r2SCAN meta-GGA gives Ta4FePt in P4/mcc an E_f of -0.24 eV per atom.
SevenNet-l3i5 (machine-learned potential) predicts that Ca3CdO5Sr in Cm, monoclinic has a bulk elastic modulus of 98 GPa.
vdW-DF-cx predicts that a (11-20) slab of FeIO6Rb in P312, trigonal (film 7.5 angstroms in thickness) (remark: doubtful: it includes the strain energy of another functional's geometry) has a γ_surf of 0.85 J m-2.
MACE-MPA-0 (machine-learned potential) gives a neutral As vacancy in Zr4Sb2AsP in P-3m1 (32-atom cell, from the pure elements) an energy of formation of 3.51 eV.
SCAN+rVV10 predicts that a neutral missing Se atom (V(Se)) (site 2 of 4) in Hg3S4Se4Zn5 in Pm, monoclinic (32-atom simulation cell) has a theoretical largest energy gap near the Fermi level of 1.245 eV and a theoretical HOMO-LUMO gap of 1.245 eV.
PET-MAD-S 1.6 (machine-learned potential) gives the (100) surface of SrAu5Zn in I-4m2 (3.6 Å film) a γ_surf of 0.99 J m-2.
r2SCAN meta-GGA gives CdS3SeZn3 in Cm, monoclinic an electron effective mass of 0.17 m0.
r2SCAN+D3(BJ)+SOC predicts that Cd substituting for Ag (Cd(Ag)) in AgBiCa in Cmc21, orthorhombic (1/8 substitution) (remark: doubtful: it includes the strain energy of another functional's geometry) has an energy of substitution of 0.72 eV.
r2SCAN+SOC gives P substituting for N (P(N)) (next to 3 Ga and 1 In) in AsGa3InN3 in Cm, monoclinic (1/12 substitution) a D(E) averaged from about 0.4 eV below to about 0.4 eV above EF of 0.062 states/eV per atom.
r2SCAN+SOC predicts that a (100) slab of AgAu2In in I-4m2, tetragonal (film 10.2 angstroms in thickness) has a WF of 4.47 eV.
HSE06 hybrid DFT gives Hf substituting for In in CuAu-ordered CuInS2 in P-4m2 (1 in 8) a theoretical largest energy gap near the Fermi level of 1.274 eV and a theoretical HOMO-LUMO gap of 0.000 eV. As measured, undoped CuInS2 (chalcopyrite, I-42d) has a band gap of 1.5 eV (298 K).
GGA-PBEsol predicts that Au substituting for Cu (Au(Cu)) (site 1 of 2) in Ag3Cu4 in R3, rhombohedral (1/16 substitution) has an energy of substitution of -0.28 eV.
HSE06 hybrid DFT gives S substituting for N (S(N)) in CdCsN3O6 in R3, rhombohedral (16.7% S doping) a lattice parameter c of 9.535 angstrom, a mean dopant-site bond length (CN = 2) of 1.497 angstrom and a change in cell volume per atom of 4.719 %.
GGA-PBEsol gives a neutral missing Ag atom (V(Ag)) in Ag6F8Sr in R-3, rhombohedral (30-atom simulation cell) a total spin moment ms of the cell of 0.993 μB and a largest atomic spin magnetic moment of 0.156 μB.
GGA-PBEsol gives a neutral missing Ge atom (V(Ge)) in CuGePSe in R3m, rhombohedral (28-atom simulation cell) a D(E) averaged from about 0.4 eV below to about 0.4 eV above EF of 0.376 states/eV per atom.
B3PW91 gives B substituting for Ge (B(Ge)) (site 2 of 2) in α-Ge3N4 (1/12 substitution) (remark: doubtful: a hybrid seldom loses a moment, so this one has probably kept a false state from its start) a theoretical largest energy gap near the Fermi level of 2.930 eV, a theoretical HOMO-LUMO gap of 0.000 eV, a total spin moment ms of the cell of 0.000 μB and a largest atomic spin magnetic moment of 0.207 μB.
HISS gives Bi substituting for Ti in Ti2AlC MAX phase in P63/mmc (1 in 16) a D(E) averaged from about 0.4 eV below to about 0.4 eV above EF of 0.271 states/eV per atom.
r2SCAN meta-GGA predicts that MgO8W2Zn in P2, monoclinic has a mean atomic volume of 11.0 Å³ per atom.
GGA-PBEsol gives the (110) surface of Ti3InAl2 in P4/mmm (6.1 Å film) a D(E) averaged from about 0.2 eV below to about 0.2 eV above EF of 1.309 states/eV per atom.
r2SCAN meta-GGA predicts that CMoV in P3m1, trigonal has a unit-cell parameter a of 2.970 angstrom, a lattice parameter c of 4.562 angstrom, a ρ of 7.572 g/cm3, an average nearest-neighbor distance ⟨dNN⟩ of 2.050 angstrom and a minimum interatomic distance of 2.020 angstrom.
HISS predicts that Sr3LaTaAl3O12 in Amm2 has a D(E) averaged from about 0.4 eV below to about 0.4 eV above EF of 0.277 states/eV per atom.
r2SCAN+D3(BJ) predicts that CdMg2O6Sn3 in Cm, monoclinic has a unit-cell parameter a of 14.32 angstrom, a unit-cell edge length b of 5.403 angstrom and a lattice parameter c of 5.427 angstrom.
GGA-PBEsol gives Mg5Ag6Al in C2/m a D(E) averaged from about 0.4 eV below to about 0.4 eV above EF of 0.267 states/eV per atom.
DFT-LDA predicts that the (100) surface of CsKS in P4/nmm (10.1 Å film) (remark: doubtful: it includes the strain energy of another functional's geometry) has a γ_surf of 0.26 J m-2.
GGA-PBEsol gives vanadium substituting for Mo in MoO2Rb2S2 in C2/c, monoclinic (1/4 substitution) an energy of substitution of 0.21 eV.
HSE06 hybrid DFT gives a (100) slab of Au2InLu2 in P4/mbm, tetragonal (film 7.7 angstroms in thickness) (remark: doubtful: it includes the strain energy of another functional's geometry) a γ_surf of 1.34 J m-2.
HSEsol gives a (110)-oriented film of AuCu2Zn (~9 Å thick ({101} of the parent tetragonal lattice), outermost Au replaced by Hg) a theoretical electronic band gap of 0.00 eV.
HSE06 hybrid DFT predicts that BiKLi6O6 in R-3m, rhombohedral has a theoretical HOMO-LUMO gap of 3.188 eV.
r2SCAN meta-GGA predicts that Sn substituting for Sb (next to 4 Ga) in InGa4As2Sb3 in I-4m2 (1 in 15) has a unit-cell parameter a of 4.255 angstrom, a lattice parameter c of 30.36 angstrom, a mean dopant-site bond length (CN = 4) of 2.589 angstrom and a change in cell volume per atom of 0.021 %.
N12 gives Ru3Mo3Ni2 in P4mm a D(E) averaged from about 0.4 eV below to about 0.4 eV above EF of 0.896 states/eV per atom.
GGA-PBEsol predicts that CuFeHf2 in P4/mmm, tetragonal has a mean atomic volume of 15.6 Å³ per atom.
r2SCAN meta-GGA predicts that a neutral Pb-on-Mg antisite (next to 4 S and 2 Se) in Mg2Pb4S5Se in Pmm2 (24-atom cell, from the pure elements) has an energy of formation of 1.86 eV.